Calculated properties

Q: What does vdW-DF3-opt1 give for intermetallic Ti2ZnAl3 [#10]?
A: The N(E) within ~0.4 eV of E_F is 0.513 states/eV per atom.